## decomposition of adsorbed IrO(chd) to adsorbed IrO and adsorbed 1,3-cyclohexadiene on Ir(211), chd: 1,3-cyclohexadiene
optB88-vdW//rev-vdW-DF2 results
remark: this method puts whole depositions too far uphill
ΔEr (each adsorbed species calculated separately): -1.14 eV

## the reaction CF3C(O)2CHC(CF3)O* → hfac* + O* on Rh(111), hfac: hexafluoroacetylacetonate
r²SCAN+rVV10//rev-vdW-DF2 results
remark: not checked against measurements; the slab's lower magnetic state isn't used
ΔEr (each adsorbed species calculated separately): -0.87 eV

## decomposition step of surface-bound cyclic C(CCH3)CHCH(O)CHCH to cyclic C(CCH2)CHCH(O)CHCH plus adsorbed H on Ru(10-11)
r²SCAN+rVV10//rev-vdW-DF2 results
remark: not checked against measurements
ΔEr (each adsorbed species calculated separately): -0.47 eV

## non-crystalline HfO2 with 6.7 surface OH groups per square nanometer, reaction MoCl5 → MoCl4* + Cl* at a full inhibitor layer of 3-hexyne (bound by hexyne + H* → C6H11*; 2.5 per nm²), 1.19 nm² cell
r²SCAN+rVV10 results
remark: not checked against measurements; in the adsorbed product the ligand only bridges to the surface; includes a rearrangement of the surface; one patch of a glass that a learned potential made
energy of the adsorbed products relative to the separated reactants: -1.94 eV

## TiCl2* dissociation into TiCl* and Cl* on the Si-terminated C49-TiSi2(021) surface (a < c < b)
RPBE//rev-vdW-DF2 results
remark: this method puts whole depositions too far uphill
ΔEr (each adsorbed species calculated separately): -0.35 eV

## Si(001)-(2×1), bare except at the reaction site, reaction F* + H* → HF(g) (recombinative desorption) at neighbouring atoms of two dimers in one row (Si-F and Si-H), 2.36 nm² cell
RPBE//r²SCAN+rVV10 results
remark: not checked against measurements
ΔE to the non-interacting products (reaction energy): 2.25 eV
surface reaction energy excluding product desorption: 2.35 eV
E_des of the gaseous product: -0.10 eV

## clean Mo(110) surface, reaction MoCl5 → MoCl4* + Cl* at a full inhibitor layer of 2,2,6,6-tetramethyl-3,5-heptanedione (enol) (bound by Hthd → C11H19O2* + ½ H2; 1.3 per nm²), less one molecule per cell,, 1.54 nm² cell
optB88-vdW//r²SCAN+rVV10 results
remark: not checked against measurements; its electronic state is in doubt
energy of the adsorbed products relative to the separated reactants: -7.17 eV

## monoclinic ZrO2(-111) with a bridging hydroxyl coverage of 4.5 OH/nm², reaction O-H* + HfCl4 → O-HfCl3* + HCl (first ligand exchange), 1.33 nm² cell
RPBE//r²SCAN+rVV10 results
remark: not checked against measurements
reaction energy from separated reactants to separated products: -0.29 eV
reaction energy to the adsorbed product state, referenced to the separated reactants, before desorption: -0.39 eV
E_des of the gaseous product: 0.10 eV

## H–I bond breaking in HI* to yield H* and I* on Si-terminated IrSi(011) (crystal axes b < a < c)
optB88-vdW//rev-vdW-DF2 results
remark: not checked against measurements
ΔEr (each adsorbed species calculated separately): -1.33 eV

## H-loss step Si3H8* → SiH3SiH2SiH2* + H* on the ScSi(010) slab (Sc/Si-terminated, bulk cell edges c < a < b)
r²SCAN+rVV10//rev-vdW-DF2 results
remark: not checked against measurements; the program warned about an electronic state
ΔEr (each adsorbed species calculated separately): -0.28 eV

## Cu(111) with 1.1 F per nm² on its terrace, etch step *CuF + *F → CuF2(g) (the Cu is an adatom, and takes F from the terrace), 0.88 nm² cell
r²SCAN+rVV10 results
remark: not checked against measurements
reaction energy excluding product desorption: -0.32 eV

## the reaction CoCp(CO)* → Co(Cp)* + CO* on Co/Si-terminated CoSi(100)
optB88-vdW//rev-vdW-DF2 results
remark: this method puts whole depositions too far uphill
ΔEr (each adsorbed species calculated separately): -0.66 eV

## reaction ZrCl2* → ZrCl* + Cl* on Si-terminated ZrSi2(021) (axes c < a < b)
r²SCAN+rVV10//rev-vdW-DF2 results
remark: this method puts whole depositions too far uphill
ΔEr (each adsorbed species calculated separately): 0.02 eV

## H-precovered Si0.5Ge0.5(001)-(2×1), reaction site excepted, under −2.0% epitaxial strain to match Si, reaction Cl* + H* → HCl(g) (recombinative desorption) at the two atoms of one dimer (Si-Cl and Ge-H), 2.36 nm² cell
r²SCAN+rVV10 results
remark: not checked against measurements; one random arrangement of the alloy
ΔE to the non-interacting products (reaction energy): 2.63 eV

## otherwise H-terminated Si(001)-(2×1), reaction Cl* + H* → HCl(g) (recombinative desorption) at neighbouring atoms of two dimers in one row (Si-Cl and Sn-H), 2.36 nm² cell
HSE06-D3(BJ)//r²SCAN+rVV10 results
remark: not checked against measurements
ΔE to the non-interacting products (reaction energy): 2.55 eV
surface reaction energy excluding product desorption: 2.19 eV
E_des of the gaseous product: 0.36 eV

## the reaction SiF2I* → SiF2* + I* on Si-terminated tetragonal WSi2(112)
RPBE//rev-vdW-DF2 results
remark: not checked against measurements
ΔEr (each adsorbed species calculated separately): -0.24 eV